PBEsol predicts that lanthanum aluminium oxide (LaAlO3) [Imma] has a low-frequency dielectric constant of 26.3. Experimentally, LaAlO3 (perovskite) has a static permittivity of 24 (approximate).
PBEsol gives LiH2OCl [Cmcm] a low-frequency dielectric constant of 9.4.
PBE predicts that strontium hydride chloride (SrHCl) [P4/nmm] has a low-frequency dielectric constant of 9.7.
PBEsol predicts that Mg2Si2AsP3 [C2] (remark: doubtful) has a low-frequency dielectric constant of 11.7.
r2SCAN predicts that ZrP2S6 [P42/m] has a low-frequency dielectric constant of 8.8.
PBEsol predicts that ZrSiC2 [P63mc] (remark: doubtful) has a low-frequency dielectric constant of 26.3.
PBE predicts that Ba4SnPbO8 [P2/m] has a low-frequency dielectric constant of 19.9.
PBE gives YScAl4N6 [Cm] a low-frequency dielectric constant of 12.2.
r2SCAN+D3(BJ) gives zinc-blende silver monochloride a low-frequency dielectric constant of 5.9. Measurements on AgCl (Fm-3m) find a static permittivity of 11.2 (298 K, at 1 MHz).
PBEsol gives AlB5N6 [P31m] a low-frequency dielectric constant of 8.0.
r2SCAN predicts that ordered Cs0.25K0.75NaSe [P-43m] has a low-frequency dielectric constant of 8.3.
PBE gives VCoSi [F-43m] (remark: doubtful) a low-frequency dielectric constant of 43.4.
PBEsol gives GaAl5N6 [P31m] a low-frequency dielectric constant of 8.9.
PBEsol predicts that CdCN2 [C2/m] has a low-frequency dielectric constant of 11.8.
PBE predicts that RbSrCl3 [Cmcm] has a low-frequency dielectric constant of 7.1.
PBEsol predicts that ordered Mg0.5Zn0.5Al2O4 [F-43m] has a low-frequency dielectric constant of 8.5.